crystal & symmetry & functional & result \\
\hline
Ca₂Cl₉Cs₃Mg & P-3m1 & r2SCAN+rVV10 & average vibrational frequency of the cesium atoms 52 cm⁻¹; average vibrational frequency of the calcium atoms 202 cm⁻¹; average vibrational frequency of the magnesium atoms 236 cm⁻¹; average vibrational frequency of the chlorine atoms 140 cm⁻¹ \\
Ba₅Br₂O₉Ru₂ & P6₃/mmc & DFT (r2SCAN) & average vibrational frequency of the barium atoms 99 cm⁻¹; average vibrational frequency of the ruthenium atoms 259 cm⁻¹; average vibrational frequency of the oxygen atoms 377 cm⁻¹; average vibrational frequency of the bromine atoms 76 cm⁻¹ \\